Simulation summary

According to r²SCAN, La2RuRh3Ge4 (P-4m2) has an interband ε2 (0.5 eV) of 34, an interband ε2 (0.75 eV) of 26, an interband ε2 (1 eV) of 21, an interband ε2 (1.25 eV) of 18, an interband ε2 (1.5 eV) of 18 and an interband ε2 (2 eV) of 15.
At the r²SCAN level, ScNiRu2B (P4/mmm) shows an interband ε2 (0.5 eV) of 21, an interband ε2 (0.75 eV) of 19, an interband ε2 (1 eV) of 28, an interband ε2 (1.25 eV) of 29, an interband ε2 (1.5 eV) of 26 and an interband ε2 (2 eV) of 22.
At the r²SCAN level, ZrZn5 (P6/mmm) shows an interband ε2 (0.5 eV) of 49, an interband ε2 (0.75 eV) of 36, an interband ε2 (1 eV) of 30, an interband ε2 (1.25 eV) of 26, an interband ε2 (1.5 eV) of 23 and an interband ε2 (2 eV) of 23.
According to r²SCAN, TmAlSi (Cmcm) has an interband ε2 (3 eV) of 21 and an interband ε2 (5 eV) of 10.
According to r²SCAN, YRu2B2 (I4/mmm) has an interband ε2 (0.5 eV) of 24, an interband ε2 (0.75 eV) of 10, an interband ε2 (1 eV) of 7.0, an interband ε2 (1.25 eV) of 6.5, an interband ε2 (1.5 eV) of 8.7 and an interband ε2 (2 eV) of 11.
At the r²SCAN level, TmRu4B4 (I4_1/acd) shows an interband ε2 (3 eV) of 18 and an interband ε2 (5 eV) of 8.5.
According to r²SCAN, Mg4RhAg2 (R-3m) has an interband ε2 (3 eV) of 7.0 and an interband ε2 (5 eV) of 3.1.
According to r²SCAN, ordered ScIn0.2Ga0.8 (P4/mmm) has an interband ε2 (3 eV) of 16 and an interband ε2 (5 eV) of 9.0.
At the r²SCAN level, MnCoPdAl (F-43m) shows an interband ε2 (0.5 eV) of 5.3, an interband ε2 (0.75 eV) of 2.1, an interband ε2 (1 eV) of 3.5, an interband ε2 (1.25 eV) of 7.4, an interband ε2 (1.5 eV) of 11 and an interband ε2 (2 eV) of 22.
At the r²SCAN level, CuSbS (Pmn2_1) shows an interband ε2 (3 eV) of 12 and an interband ε2 (5 eV) of 6.7.
At the r²SCAN level, Sr2Al3Ge (Pmm2) shows an interband ε2 (0.5 eV) of 12, an interband ε2 (0.75 eV) of 9.8, an interband ε2 (1 eV) of 10, an interband ε2 (1.25 eV) of 7.9, an interband ε2 (1.5 eV) of 11 and an interband ε2 (2 eV) of 20.
According to r²SCAN, Y2PtZn (Amm2) has an interband ε2 (0.5 eV) of 70, an interband ε2 (0.75 eV) of 56, an interband ε2 (1 eV) of 48, an interband ε2 (1.25 eV) of 35, an interband ε2 (1.5 eV) of 20 and an interband ε2 (2 eV) of 12.
At the r²SCAN level, YbPb3 (Pm-3m) shows an interband ε2 (3 eV) of 6.3 and an interband ε2 (5 eV) of 6.2.
According to r²SCAN, PtAu3In2 (C2/m) has an interband ε2 (0.5 eV) of 134, an interband ε2 (0.75 eV) of 85, an interband ε2 (1 eV) of 48, an interband ε2 (1.25 eV) of 33, an interband ε2 (1.5 eV) of 22 and an interband ε2 (2 eV) of 13.
According to r²SCAN, Ag6ZnSb (P-1) has an interband ε2 (3 eV) of 8.4 and an interband ε2 (5 eV) of 3.9.
According to r²SCAN, HfMoCr4 (F-43m) has an interband ε2 (3 eV) of 25 and an interband ε2 (5 eV) of 9.3.